Calculated properties

| Crystal | Symmetry | Method | Minimum optical phonon frequency at q = 0 (r2SCAN, imaginary given as negative) [1/cm] | ω$_{max}$(Γ) (r2SCAN, no LO-TO splitting) [1/cm] | r2SCAN frequency of the softest cell-doubling mode (imaginary shown as negative) [1/cm] | Largest-magnitude imaginary frequency in the r2SCAN phonon spectrum (shown as negative, 0 if none) [1/cm] | Highest frequency in the r²SCAN phonon dispersion [1/cm] | Average phonon frequency (r2SCAN) [1/cm] |
|---|---|---|---|---|---|---|---|---|
| trigonal PtAs | P$\bar{3}$m1 | r²SCAN, harmonic | 93 | 249 | 33 | 0 | 249 | 157 |